Simulation summary

Calculations on monoclinic Ga2Sc4YN7 (No. 8) with PBE (remark: doubtful: it includes the strain energy of another functional's geometry) yield a formation energy of -1.27 eV per atom.
Calculations on monoclinic GeHf4SnN8 (No. 6) with r2SCAN yield a harmonic mean of the directional hole effective masses of 1.367 m0.
Calculations on KNa2Au3Sb2 (R3m) with PBE yield a CBM effective mass of 0.11 m0.
With PBE, we obtain for a neutral missing As atom (site 2 of 3) in rhombohedral ordered GaAs0.75Sb0.25 (No. 160) (cell size N_atoms = 32) an average outward displacement of the defect's nearest neighbors of -0.160 Å and a maximum atomic displacement in the host lattice of 0.611 Å.
Calculations on Mg2TeSe (P-4m2) with PBEsol yield a maximum zone-centre vibrational frequency of the computational cell of 292.8 cm⁻¹.
Calculations on neutral antisite Ge on the W sublattice in orthorhombic TiWSiGe (No. 25) (32-atom supercell, elemental reference states) with WC (remark: doubtful: it includes the strain energy of another functional's geometry) yield a defect formation enthalpy ΔH_f of 0.84 eV.
With PBEsol, we obtain for As replacing Ge (site 4 of 4) in monoclinic Si3CGe2 (No. 8) (doped with 12.5% arsenic) a density of states N(E) averaged over approximately E_F ± 0.4 eV of 0.142 states/eV per atom.
With rev-vdW-DF2, we obtain for a sheet of 3R-WS2 (R3m) (3 layers) an energy of cleavage of 0.39 J m⁻².
With PET-OMat-S (machine-learned potential), we obtain for cubic ordered Mg0.75Zn0.25O (No. 221) a Hill-averaged shear modulus G_H of 102.5 GPa, a Hill-averaged Young's modulus of 250.7 GPa, a mixing energy relative to MgO and ZnO in the Fm-3m structure of -5.332 meV atom⁻¹, a ν (Hill average) of 0.223, a longitudinal sound velocity v_l (polycrystalline) of 8.187 km/s and a v_t (polycrystal) of 4.888 km/s.
With LDA, we obtain for rhombohedral CoRh(10-10) (No. 166) (6.0 Å slab) a density of states N(E) averaged over approximately E_F ± 0.2 eV of 1.796 states/eV per atom, a spin polarization around the Fermi energy of -17.39 % and a maximum local spin moment of 1.784 μB.
With PBEsol, we obtain for monoclinic InSc5N6 (No. 12) a V/N of 11.4 Å³/atom.
Calculations on a sheet of W3S4Se2 (Cm) (2 layers) with r²SCAN+D3(BJ) (remark: doubtful) yield a VBM depth below vacuum of 4.83 eV.
Calculations on an ultrathin sheet of monoclinic BiSnSbTe4 (No. 11) (1L) with HSE06@PBE yield a VBM depth below vacuum of 5.00 eV.
With PBEsol, we obtain for the (100) surface of stannite Cu2CdGeSe4 (I-42m) (11.5 Å film) an average nearest-neighbor distance of 2.359 Å, a slab thickness between the outermost nuclei of 11.58 Å and a minimum distance between any two atoms of 2.240 Å.
Calculations on S replacing P in tetragonal BP (No. 119) ((001)-oriented, in-plane biaxial strain of +1.6%, 1 of 16 sites doped) with BLYP+D3(BJ) (remark: doubtful: it includes the strain energy of another functional's geometry) yield a substitution energy of 1.58 eV.
Calculations on monoclinic Cu2AgNi(010) (No. 11) (6.6 Å slab) with PBEsol yield an average nearest-neighbor distance of 2.442 Å, a slab thickness between the outermost nuclei of 5.736 Å and a minimum distance between any two atoms of 2.335 Å.
With PBE+D4, we obtain for a sheet of AlB2N3 a VBM depth below vacuum of 5.41 eV.
Calculations on the (110) surface of galena (PbS) (Fm-3m) (8.5 Å film) with HSE06 yield a calculated E_g of 2.09 eV. As measured, bulk PbS (NaCl type, Fm-3m) has a band gap of 0.42 eV (300 K, direct).
Calculations on orthorhombic TiGeSi(110) (No. 43) (10.6 Å slab) with PET-OMAD-S (machine-learned potential) yield a surface energy σ of 1.76 J m⁻².
Calculations on the (11-20) surface of LiNbO2 (P63/mmc) (5.8 Å film) with PBEsol yield a surface energy σ of 2.39 J m⁻².
Calculations on monoclinic WHfO4(001) (No. 14) (10.2 Å slab) with PBEsol (remark: doubtful: it includes the strain energy of another functional's geometry) yield a surface energy σ of 0.87 J m⁻².
Calculations on the (001) surface of Co3Cu2 (C2/m) (3.9 Å film) with MEAM (force field) yield a surface energy σ of 1.68 J m⁻².
With r2SCAN, we obtain for C replacing N (next to 2 Al and 4 Sc) in tetragonal AlSc2N3 (No. 123) (1 out of 24) a unit cell dimension a of 3.112 Å, a lattice parameter c of 13.07 Å, an average bond length at the dopant site (6 nearest neighbors) of 2.186 Å and a ΔV/V (per-atom volumes) of 0.555 %.
With PBEsol, we obtain for the (0001) surface of Mn3Sn (P63/mmc) (6.4 Å film) a surface energy σ of 1.92 J m⁻².